DFT results

an isolated slab with 2 metal-atom layers built from bulk P42/nmc HfO2 in the (110) orientation (indexed on a 3.6 × 3.6 × 5.2 Å cell, with 2 × (O replaced by 2 F) on each face per 26 Å² cell) was studied in PBEsol on r2SCAN+rVV10 geometries (remark: not checked against measurements; the film left that phase as it relaxed, and what it became depends on the search), where its excess energy normalised to surface area, averaged over both sides, taking the crystal and free HF and H2O at 0 K as zero equals -1.424 J/m², its E_rel w.r.t. bulk monoclinic P21/c, HF(g) and H2O(g) at 0 K equals -1020.8 meV per cation and its magnitude of the vacuum-level offset between the two faces equals 0.00 eV.

a free-standing (001) film of 6 cation layers cut from monoclinic (P21/c) Hf0.5Zr0.5O2 (Hf and Zr in alternate planes, in-plane lattice relaxed, with areas as cut, bare) was studied in PBEsol on r2SCAN+rVV10 geometries (remark: not checked against measurements; the film left that phase as it relaxed, and what it became depends on the search), where its surface excess energy per unit area relative to the parent crystal, averaged over both sides equals 1.125 J/m², its relative energy with the bulk monoclinic (P21/c) phase set to zero equals 311.4 meV per cation and its magnitude of the vacuum-level offset between the two faces equals 0.00 eV.

a Pca2_1 ZrO2 (101) slab in vacuum (8 cation layers) (polar axis c, with 5 H2O taken up on each face per 37 Å² cell) was studied in r2SCAN+rVV10 (remark: not checked against measurements; includes the effect of the field from its faces' net charge; it may have no barrier to the lower form; only metastable), where its surface excess energy per unit area relative to the parent crystal and gaseous H2O at 0 K, averaged over both sides equals -0.582 J/m², its relative energy ΔE taking the bulk m-phase (P21/c) and isolated H2O at 0 K as zero equals -133.6 meV per cation and its E_rel with respect to the lowest minimum located for this film equals 37 meV per cation.